* indium sesquitelluride (In₂Te₃) (#12): r²SCAN+rVV10 shortest In–Te distance 2.74 Å
* C₆H₁₈N₄O₆ (#14): r²SCAN+rVV10 shortest H–N distance 1.03 Å, shortest C–H distance 1.09 Å, shortest O–N distance 1.25 Å
* SrCuGa2 (Cmcm): r²SCAN shortest Cu–Ga distance 2.49 Å, shortest Sr–Cu distance 3.20 Å
* C₆H₇BrO₄ (#2): r²SCAN+rVV10 shortest H–O distance 1.01 Å, shortest C–H distance 1.09 Å, shortest C–O distance 1.19 Å, d_NN(C–C) 1.50 Å, shortest C–Br distance 1.96 Å